When cubic V2SiO4 [Fd-3m] is calculated with r2SCAN+U, the maximum local spin magnetic moment μ_spin within a sphere is 2.14 μ_B and the min E(other magnetic orders) − min E(altermagnetic orders) is -7.4 meV per magnetic atom.